Computed values

With PBEsol, we obtain for a (100)-oriented surface of AlGa3InP5 (Imm2, No. 44) (7.8 Å film) an EA of 4.26 eV.